Computed values

Task: estimate the DFT (r2SCAN) result for monoclinic Ir4 Ni3 Ru2 [C2/m, no. 12].
Answer: Ni 3d orbital occupancy per atom 8.8, centroid of the occupied Ni 3d PDOS (EF = 0) -2.06 eV, Ru 4d orbital occupancy per atom 7.2, centroid of the occupied Ru 4d PDOS (EF = 0) -3.30 eV, Ir 5d orbital occupancy per atom 7.9 and centroid of the occupied Ir 5d PDOS (EF = 0) -3.80 eV

Task: estimate the r2SCAN+U result for monoclinic Mg1 Mn3 O8 Ti1 [Cm, no. 8].
Answer: distance between the nearest manganese and oxygen atoms 1.87 angstrom, distance between the nearest titanium and oxygen atoms 1.89 angstrom and distance between the nearest magnesium and oxygen atoms 1.97 angstrom